First-principles data

formula & symmetry & theory & incompressibility [GPa] \\
\hline
PtSnTe4 & P2/m & PET-OMAD-S (machine-learned potential) & 58 \\
BiIn2AgS2 & I-4m2 & PET-MAD-S 1.6 (machine-learned potential) & 47 \\
CdZn4Te5 & Imm2 & PET-OMAD-S (machine-learned potential) & 46 \\
ScSrBa2 & F-43m & MACE-MPA-0 (machine-learned potential) & 15 \\
CoCr3Nb2 & R-3m & r2SCAN & 242 \\
Zn3CuAgLa & P-6m2 & PBEsol & 93 \\
Ta2WVC4 & Cmmm & PBEsol & 344 \\
AlInO2Cl2 & Pmm2 & rVV10 & 43 \\
ZnMgBa4 & P4/mmm & SevenNet-0 (machine-learned potential) & 13 \\
Al2Sc3N5 & C2/m & PET-MAD-S 1.6 (machine-learned potential) & 212 \\
HgCd3Se2Te2 & Amm2 & PBEsol & 46 \\
ZrHf3N4Se2 & Cm & PBEsol & 166 \\
YGaSe3 & P3m1 & rev-vdW-DF2 & 34 \\
SiAsS & P-1 & rev-vdW-DF2 & 24 \\
GaPdBa & P-6m2 & SevenNet-l3i5 (machine-learned potential) & 44 \\
GdOH & P4/nmm & SevenNet-0 (machine-learned potential) & 135 \\
Al3GaInAs5 & Imm2 & r2SCAN & 72 \\
BiSb3P4O4 & P1 & rVV10 & 33 \\
Pd3VSe4 & P-43m & PET-OMat-S (machine-learned potential) & 32 \\
CuTa2CS2 & P3m1 & PBEsol & 179 \\
Al3RhIr2 & Cmmm & PBEsol & 235 \\
Al2InP2Sb & I-4m2 & LDA & 70 \\
ScPbIO6 & P312 & MACE-MPA-0 (machine-learned potential) & 83 \\
Al3GaTeSe2S & Pm & rVV10 & 29 \\
In3Ba2Ge & R-3m & LDA & 45 \\
Ca2SiGeO6 & Fm-3m & MACE-MPA-0 (machine-learned potential) & 179 \\
ZnNaAsO4 & I-4 & PET-OMat-S+D3(BJ) (machine-learned potential) & 51 \\
Ti8Si5C & I-4 & PBEsol & 146 \\
SrPdAuSi2 & I-4m2 & HSE06 & 99 \\
Sn4Ge2Si3C3 & P1 & MACE-MPA-0 (machine-learned potential) & 82 \\
GaPd6Nb & P4/mmm & PBEsol & 205 \\
IrTa3 & Pm-3n & MACE-MPA-0 (machine-learned potential) & 328 \\